- AlAs4In3 (No. 215), Co_In defect, ordered alloy, at the chemical-potential limit that minimizes the defect formation energy, μ_Co = -0.22 eV and μ_In = -0.36 eV referenced to the elements: r²SCAN+rVV10 with HSE06 band edges (remark: not checked against measurements) ΔE_f(q = +2) with the Fermi energy at the VBM 2.42 eV, ΔE_f(q = +1) with the Fermi energy at the VBM 2.01 eV, ΔE_f(q = -1) with the Fermi energy at the VBM 2.07 eV, ΔE_f(q = -2) with the Fermi energy at the VBM 3.77 eV, defect formation energy at mid-gap 1.55 eV
- Al7BN8 (Cm), Hf on Al's site, an ordered alloy, on the 4b site with 4 N neighbours at a mean 1.90 Å, in the growth that favours it most, with chemical potentials relative to the elements of -1.79 eV for Hf and -1.22 eV for Al: r²SCAN with HSE06 band edges (remark: a lower state may be missing; the host itself is unstable; the chemical potentials are unsure; not checked against measurements) ΔE_f(q = +1) with the Fermi energy at the VBM -1.50 eV, ΔE_f(q = 0) with the Fermi energy at the VBM 2.35 eV, ΔE_f(q = -1) with the Fermi energy at the VBM 6.60 eV, defect formation energy at mid-gap 1.05 eV